Simulation summary

- Sb2PoSe2 (#160): r2SCAN+rVV10 shifted to the HSE06 gap n_∞ 5.71, ε_inf 32.6, 589 nm refractive index 5.81, long-wavelength Δn 0.564, refractive-index anisotropy at 589 nm 2.235, direct absorption edge (α = 1 μm⁻¹) 0.66 eV
- KScO2 (P63/mmc): r2SCAN shifted to the HSE06 gap n_∞ 1.85, ε_inf 3.43, 589 nm refractive index 1.88, long-wavelength Δn 0.080, refractive-index anisotropy at 589 nm 0.086, Abbe number V_d 41
- MgGaRhO4 (Imma): r2SCAN shifted to the HSE06 gap n_∞ 2.10, ε_inf 4.43, 589 nm refractive index 2.17, long-wavelength Δn 0.031, refractive-index anisotropy at 589 nm 0.041, direct absorption edge (α = 1 μm⁻¹) 3.45 eV
- Sc3NaCs2F12 (#166): r2SCAN shifted to the HSE06 gap n_∞ 1.44, ε_inf 2.08, 589 nm refractive index 1.45, long-wavelength Δn 0.039, refractive-index anisotropy at 589 nm 0.042, Abbe number V_d 81
- C24H28Ni2 (#2): r2SCAN+rVV10 shifted to the HSE06 gap n_∞ 1.94, ε_inf 3.76, 589 nm refractive index 2.15, long-wavelength Δn 0.469, refractive-index anisotropy at 589 nm 0.864, direct absorption edge (α = 1 μm⁻¹) 2.33 eV
- YBi3Ti3O12 (Pc): r2SCAN shifted to the HSE06 gap n_∞ 2.29, ε_inf 5.27, 589 nm refractive index 2.37, long-wavelength Δn 0.041, refractive-index anisotropy at 589 nm 0.047, Abbe number V_d 24
- ordered Rb0.5K0.5AuS (#38): r2SCAN+rVV10 shifted to the HSE06 gap n_∞ 2.18, ε_inf 4.76, 589 nm refractive index 2.29, long-wavelength Δn 0.388, refractive-index anisotropy at 589 nm 0.461, Abbe number V_d 14
- Np3MgRb2O12 (#166): r2SCAN shifted to the HSE06 gap n_∞ 1.96, ε_inf 3.86, 589 nm refractive index 2.03, long-wavelength Δn 0.077, refractive-index anisotropy at 589 nm 0.117, Abbe number V_d 18
- InNa5S4 (#11): r2SCAN shifted to the HSE06 gap n_∞ 1.97, ε_inf 3.89, 589 nm refractive index 2.06, long-wavelength Δn 0.022, refractive-index anisotropy at 589 nm 0.033, Abbe number V_d 14
- Ti3O5 (#36): r2SCAN+U shifted to the HSE06 gap n_∞ 2.36, ε_inf 5.58, 589 nm refractive index 2.46, long-wavelength Δn 0.259, refractive-index anisotropy at 589 nm 0.187, direct absorption edge (α = 1 μm⁻¹) 1.57 eV [experiment: Ti3O5 (C2/m): refractive index 2.19 (at 589 nm, least principal value)]
- TaBaF7 (#205): r2SCAN shifted to the HSE06 gap n_∞ 1.59, ε_inf 2.52, 589 nm refractive index 1.60, Abbe number V_d 81, direct absorption edge (α = 1 μm⁻¹) 8.11 eV, theoretical absorption onset energy minus bandgap 0.00 eV
- C17H14Cl2O4 (#2): r2SCAN+rVV10 shifted to the HSE06 gap n_∞ 1.73, ε_inf 2.99, 589 nm refractive index 1.76, long-wavelength Δn 0.157, refractive-index anisotropy at 589 nm 0.176, Abbe number V_d 29
- Pd2AgF5 (#12): r2SCAN shifted to the HSE06 gap n_∞ 1.89, ε_inf 3.56, 589 nm refractive index 1.97, long-wavelength Δn 0.086, refractive-index anisotropy at 589 nm 0.097, direct absorption edge (α = 1 μm⁻¹) 2.59 eV
- TlH2PO3Se (#8): r2SCAN shifted to the HSE06 gap n_∞ 2.02, ε_inf 4.07, 589 nm refractive index 2.10, long-wavelength Δn 0.145, refractive-index anisotropy at 589 nm 0.175, Abbe number V_d 17
- Ti3ZnNa2O8 (#160): r2SCAN shifted to the HSE06 gap n_∞ 2.01, ε_inf 4.05, 589 nm refractive index 2.07, long-wavelength Δn 0.236, refractive-index anisotropy at 589 nm 0.265, Abbe number V_d 23
- Bi3LaCa3 (#198): r2SCAN shifted to the HSE06 gap + spin-orbit coupling n_∞ 3.81, ε_inf 14.5, 589 nm refractive index 3.78, direct absorption edge (α = 1 μm⁻¹) 0.72 eV, theoretical absorption onset energy minus bandgap 0.13 eV, direct absorption edge (α = 10 μm⁻¹) 1.30 eV
- CaO2 (#139): r2SCAN shifted to the HSE06 gap n_∞ 1.77, ε_inf 3.13, 589 nm refractive index 1.79, long-wavelength Δn 0.166, refractive-index anisotropy at 589 nm 0.174, Abbe number V_d 49 [experiment: refractive index 1.895 (tetragonal, at 589 nm)]
- CdIn2Se2S2 (C2): r2SCAN+rVV10 shifted to the HSE06 gap n_∞ 2.46, ε_inf 6.07, 589 nm refractive index 2.74, long-wavelength Δn 0.042, refractive-index anisotropy at 589 nm 0.134, direct absorption edge (α = 1 μm⁻¹) 2.19 eV
- Sr3B2N4 (#221): r2SCAN shifted to the HSE06 gap n_∞ 1.97, ε_inf 3.89, 589 nm refractive index 2.03, Abbe number V_d 23, direct absorption edge (α = 1 μm⁻¹) 4.44 eV, theoretical absorption onset energy minus bandgap 1.41 eV
- C4H10HgS2 (#15): r2SCAN+rVV10 shifted to the HSE06 gap n_∞ 1.92, ε_inf 3.70, 589 nm refractive index 1.98, long-wavelength Δn 0.236, refractive-index anisotropy at 589 nm 0.266, Abbe number V_d 23
- AlGdO3 perovskite (#62): r2SCAN shifted to the HSE06 gap n_∞ 1.92, ε_inf 3.70, 589 nm refractive index 1.94, long-wavelength Δn 0.023, refractive-index anisotropy at 589 nm 0.024, Abbe number V_d 65
- Li2B3O4F3 (#19): r2SCAN shifted to the HSE06 gap n_∞ 1.42, ε_inf 2.02, 589 nm refractive index 1.43, long-wavelength Δn 0.045, refractive-index anisotropy at 589 nm 0.047, Abbe number V_d 110
- VNdO4 (#141): r2SCAN shifted to the HSE06 gap n_∞ 2.01, ε_inf 4.02, 589 nm refractive index 2.06, long-wavelength Δn 0.163, refractive-index anisotropy at 589 nm 0.177, Abbe number V_d 29
- RuCa3NaO6 (#167): r2SCAN shifted to the HSE06 gap n_∞ 2.15, ε_inf 4.61, 589 nm refractive index 2.29, long-wavelength Δn 0.043, refractive-index anisotropy at 589 nm 0.063, Abbe number V_d 7.7